Mg5Zn4Sn in P4/mmm; DFT (r2SCAN); real part of the dielectric function at 633 nm: -22; ε″(633 nm): 13
NaAlOSe in Pmc21; DFT (r2SCAN); conduction-band density-of-states effective mass: 0.30 m_e; effective conduction band density of states (300 K): 4.2e+18 cm⁻³; energy separation between the two lowest conduction bands: 1.37 eV; effective mass of a hole (m*_h): 1.7 m_e; hole DOS effective mass: 3.3 m_e; effective valence band density of states (300 K): 1.5e+20 cm⁻³
AgAlP2S6 in Fdd2; DFT (r2SCAN); EFG tensor eigenvalue V_zz for Ag: -2.82 ×10²¹ V/m²; η_Q(Ag): 0.35; EFG tensor eigenvalue V_zz for Al: -0.25 ×10²¹ V/m²; η_Q(Al): 0.19; absolute value of eQV_zz/h at the aluminum nucleus: 0.877 MHz; highest pure quadrupole resonance frequency of aluminum: 0.261 MHz
Be2PN3 in Cmc21; DFT (r2SCAN); VB1–VB2 splitting: 0.51 eV
ordered Hf0.5Ti1.5InC in P3m1; DFT (r2SCAN); mean ε2 over 800–2500 nm (interband only, no Drude term): 24
(NH4)2H2P2O6 in Pccn; r2SCAN+rVV10 shifted to the HSE06 gap; index of refraction for a-polarized light (589 nm): 1.55; real part of the refractive index for E ∥ b at 589 nm: 1.56; refractive index along the c axis at 589 nm: 1.56
RbCeF5 in C2/c; r2SCAN+SOC; electronic band gap at the r2SCAN+SOC level: 2.84 eV
Ti9Nb4Al11 in Cmmm; DFT (r2SCAN); Weiss temperature θ_W: 163 K
CaY3Pt2 in Pmc21; DFT (r2SCAN); lightness (L*): 77; CIELAB a*: 1; CIE b*: 16; C*_ab: 16
ScPt2ZnGa2 in P-3m1; DFT (r2SCAN); product of resistivity and electron mean free path along the least favourable axis: 11.4 ×10⁻¹⁶ Ω m²
ScPd6Sn in P4/mmm; DFT (r2SCAN); mean ε2 over 800–2500 nm (interband only, no Drude term): 33
Pd9Zn2Sb in P4/mmm; DFT (r2SCAN); number of electrons in occupied 5p states per Sb atom: 3.0; occupied Sb 5p band center relative to the Fermi level: -4.85 eV